Computed values

Calculations on ordered Sn0.25Si0.75C2 (P3m1, trigonal) with GGA-PBEsol yield a volume of 9.6 Å³/atom.

With GGA-PBEsol, we obtain for V4Mn (I4/m, tetragonal) a density of states within about 0.2 eV of the Fermi level of 1.064 states/eV per atom, a shear modulus (Hill average) of 61.00 GPa, a Young's modulus (Hill average) of 167.5 GPa, an elastic constant C11 of 307.4 GPa, an elastic constant C12 of 188.9 GPa and an elastic constant C13 of 156.5 GPa.

Calculations on BiInO3 (bismuth indate) (Pcca, orthorhombic) with HSE yield a formation energy of -1.36 eV/atom.

With HISS, we obtain for ordered Ge6.5Si0.5C (Cm, monoclinic) a computed band gap of 0.00 eV.

Calculations on TiTa2Nb4 (C2/m, monoclinic) with PET-OMAD-S (machine-learned potential) (remark: without LO-TO splitting) yield a highest zone-center phonon of 202 cm-1.

With HLE17, we obtain for SrNiSO6 (P312, trigonal) (under biaxial strain of +1% in the (0001) plane, other dimensions fixed) a computed smallest direct gap of 1.388 eV.

Calculations on Pb2CdSnSe2S2 (Pm, monoclinic) ((100) in-plane biaxial strain of -0.8%) with MACE-MPA-0 (machine-learned potential) yield an energy relative to the unstrained cell of 0.689 meV/atom and a mean in-plane stress, positive in tension of -0.528 GPa.

Calculations on CdHg4Se3STe (C2221) (+2% biaxial strain in the (010) plane) with r²SCAN yield a volume of 30.0 Å³/atom.

Calculations on HfZr2Pt4Ge4 (Immm) (at 6 GPa) with HSE (remark: doubtful: the average over energy may be far from the value at the Fermi level itself, and can even change the other way) yield a density of states within about 0.4 eV of the Fermi level of 0.211 states/eV per atom.

With GGA-PBEsol, we obtain for ScPt2Co (P4/mmm, tetragonal) a volume of 14.5 Å³/atom.

Calculations on InAl3Sb3As (P3m1, trigonal) ((11-20) in-plane biaxial strain of -1%) with CAM-B3LYP yield a volume of 28.4 Å³/atom.

With GGA-PBEsol, we obtain for Fe2CoNi4 (Imm2, orthorhombic) a magnetic moment of 1.32 μB/atom.